r2SCAN meta-GGA gives Y$_{2}$HfZrAs$_{4}$ (P2/m, monoclinic) an ε″ (interband, 3 eV) of 10 and an ε″ (interband, 5 eV) of 12.